Calculated properties

Calculations on Au<sub>5</sub>Si (P1) with r2SCAN meta-GGA yield a volume per atom of 18.6 Å³ per atom.

Calculations on AgAsF<sub>6</sub> (Fm-3m) with r2SCAN meta-GGA yield a volume per atom of 18.1 Å³ per atom.

Calculations on Ga<sub>4</sub>Rh<sub>4</sub>La<sub>3</sub> (C2/m) with r2SCAN meta-GGA yield a volume per atom of 20.9 Å³ per atom.

With r2SCAN meta-GGA, we obtain for Cr<sub>8</sub>MgCu<sub>3</sub>Se<sub>16</sub> (R3m) a volume per atom of 20.5 Å³ per atom.